OFR2 predicts that Nb4C3N (Fmm2, No. 42) has a ΔHf of -0.59 eV/atom.
DFT-r2SCAN predicts that ordered NbAs0.75P0.25 (C2, No. 5) has a ΔHf of -0.87 eV/atom.